DFT results

Crystal  Space group  System  expt.  Method  Result
CrPd2Ag  P4/mmm  at 8 GPa  -  rVV10  density of states within about 0.2 eV of the Fermi energy 0.769 states/eV per atom; avg. Fermi velocity vF 3.263 10⁵ m/s; spin polarization near EF 70.99 %; maximum local spin moment 3.266 μ_B; magneto-crystalline anisotropy energy per atom (positive values indicate an easy axis) 0.017 meV per atom; magnetocrystalline anisotropy constant K (K > 0 for an easy axis) 0.182 MJ/m³
cubic SrRuO3  Pm-3m  -  SrRuO3 (perovskite, Pnma): ordered moment = 1.4 μB (for Ru, neutron diffraction)  WC  density of states within about 0.2 eV of the Fermi energy 0.541 states/eV per atom; spin polarization near EF 6.34 %; maximum local spin moment 1.017 μ_B
FSSm  R-3m, rhombohedral  -  -  PBEsol  density of states within about 0.2 eV of the Fermi energy 2.439 states/eV per atom; spin polarization near EF 100 %; maximum local spin moment 5.131 μ_B
Cr2RhPt  Cmmm  on the lattice of V2RhPt  -  TPSS  density of states within about 0.2 eV of the Fermi energy 1.114 states/eV per atom; avg. Fermi velocity vF 3.410 10⁵ m/s; spin polarization near EF 23.80 %; maximum local spin moment 0.814 μ_B
CoNi2PdSi4  Pm, monoclinic  (001) biaxial strain, ε = +1.5%  -  PBEsol  density of states within about 0.2 eV of the Fermi energy 0.268 states/eV per atom; E_strain 4.850 meV per atom; mean in-plane stress (negative in compression) 4.295 GPa
Ir2Nb  P6/mmm, hexagonal  -  -  HSE06  density of states within about 0.2 eV of the Fermi energy 0.841 states/eV per atom; avg. Fermi velocity vF 5.552 10⁵ m/s; polycrystalline shear modulus in the Voigt-Reuss-Hill approximation 84.00 GPa; VRH Young's modulus 230.8 GPa; elastic stiffness c11 506.5 GPa; elastic stiffness c12 371.1 GPa
D022 Pt3V  -  (001) biaxial strain, ε = +1.2%  unstrained Pt3V (phase not stated): ordered moment = 1 μB (for V, 1.7 K, atomically ordered)  PBEsol  density of states within about 0.2 eV of the Fermi energy 0.959 states/eV per atom; avg. Fermi velocity vF 2.930 10⁵ m/s; spin polarization near EF 24.08 %; maximum local spin moment 0.396 μ_B; E_strain 4.304 meV per atom; mean in-plane stress (negative in compression) 4.029 GPa
WTa4  C2/m  -  -  r2SCAN  density of states within about 0.2 eV of the Fermi energy 1.006 states/eV per atom
Fe3VZr2  R-3m, rhombohedral  parallel (FM) spin order  -  PBEsol+SOC  density of states within about 0.2 eV of the Fermi energy 0.991 states/eV per atom; maximum local spin moment 0.840 μ_B; largest orbital moment magnitude on any atom 0.043 μ_B
Co3Rh2  I4/mmm, tetragonal  at 6 GPa  -  WC  density of states within about 0.2 eV of the Fermi energy 1.276 states/eV per atom; spin polarization near EF -22.62 %; maximum local spin moment 1.757 μ_B
CrCo2  Cm  at 4 GPa  -  PBEsol  density of states within about 0.2 eV of the Fermi energy 1.288 states/eV per atom; spin polarization near EF 3.83 %; maximum local spin moment 0.418 μ_B
FeP2Ta6  P-62m, hexagonal  -  -  r²SCAN+SOC  density of states within about 0.2 eV of the Fermi energy 0.646 states/eV per atom
AlNi4Ti2Zn  P-3m1, trigonal  -1.2% uniaxial deformation along [1-100]  -  PBEsol  density of states within about 0.2 eV of the Fermi energy 0.792 states/eV per atom; E_strain 1.071 meV per atom; longitudinal stress in uniaxial tension (+) or compression (−) -2.222 GPa
AsBTi2  Cmcm, orthorhombic  -  -  SCAN+rVV10  density of states within about 0.2 eV of the Fermi energy 0.435 states/eV per atom
NiPd3Te6  Cm, monoclinic  same cell size and shape as Pd3PtTe6  -  PBEsol  density of states within about 0.2 eV of the Fermi energy 0.446 states/eV per atom
Ti3GeSi5  I4mm  -  -  PBEsol  density of states within about 0.2 eV of the Fermi energy 0.782 states/eV per atom